Simulation summary

- tetragonal Ti3Nb3HgIn (space group P4mm): r2SCAN magnetic moment 0.00 μB/atom
- hexagonal rhodium dihydride (RhH2) (space group P63mc): r2SCAN magnetic moment 0.00 μB/atom
- hexagonal Ba5In5Pb (space group P-6m2): r2SCAN magnetic moment 0.00 μB/atom
- trigonal Nb3ReOs2 (space group P-3m1): r2SCAN magnetic moment 0.00 μB/atom
- TiMo (space group I4/mmm): BEEF-vdW magnetic moment 0.00 μB/atom
- α-Hg3S2Cl2 (space group I213): r²SCAN+rVV10 magnetic moment 0.00 μB/atom
- monoclinic LiCaCl3 (space group C2/c): r2SCAN magnetic moment 0.00 μB/atom
- trigonal Cs3Tl(TeO3)2 (space group P3): r2SCAN magnetic moment 0.00 μB/atom
- tetragonal HfZrCu (space group P4/nmm): r2SCAN magnetic moment 0.00 μB/atom
- rhombohedral LiB2O3F (space group R3): r2SCAN magnetic moment 0.00 μB/atom
- orthorhombic TlBa2BiS4 (space group Cmmm): r²SCAN+rVV10 magnetic moment 0.00 μB/atom
- ThBeSi (space group P63/mmc): r²SCAN+rVV10 magnetic moment 0.00 μB/atom
- cubic Th3As4 (space group I-43d): HSE06 magnetic moment 0.00 μB/atom
- cubic sodium nickel fluoride (NaNiF3) (space group Pm-3m): r²SCAN+U magnetic moment 0.00 μB/atom; vs expt.: NaNiF3 (phase not stated): saturation moment per atom = 0.0118 μB (in a saturating field, 77 K, weak ferromagnetic moment of canted antiferromagnet)
- Pb4OSe3 (space group P21/m): r²SCAN+rVV10 magnetic moment 0.00 μB/atom
- trigonal Li5Cu2Ge2 (space group P-3m1): r2SCAN magnetic moment 0.00 μB/atom
- Na2TaNbO6 (space group R-3): r2SCAN magnetic moment 0.00 μB/atom
- BaMgGe (space group P4/nmm): r2SCAN magnetic moment 0.00 μB/atom
- YbGa6 (space group P4/nbm): r2SCAN magnetic moment 0.00 μB/atom
- orthorhombic Ba2HOBr (space group Cmme): r²SCAN+rVV10 magnetic moment 0.00 μB/atom
- KLuZn2Ge2 (space group P-6m2): r2SCAN magnetic moment 0.00 μB/atom
- monoclinic CsTa3Te3 (space group P21/m): r²SCAN+rVV10 magnetic moment 0.00 μB/atom
- monoclinic Sr5Cu6ThO12 (space group C2/m): r²SCAN+rVV10 magnetic moment 0.00 μB/atom
- rhombohedral Ge3As2Te3 (space group R3m): r2SCAN magnetic moment 0.00 μB/atom